{"formula": "Al2 Co1 Ru1", "sg": "P4/mmm", "case": "(110) face, 10.3 Å film", "xc": "PBE", "workfunction [eV]": 4.79}